First-principles data

## Be1 Ni2 Si1 [Fm-3m, #225]
r2SCAN meta-GGA results
net magnetic moment: 0.00 μB per atom

## Ag4 Cs7 [C2/m, #12]
r2SCAN meta-GGA results
net magnetic moment: 0.00 μB per atom

## C4 Hf12 Mg3 N12 Y1 [R-3m, #166]
r2SCAN meta-GGA results
net magnetic moment: 0.00 μB per atom

## Ba1 F4 Pd1 [I4/mcm, #140]
r2SCAN+rVV10 results
net magnetic moment: 0.00 μB per atom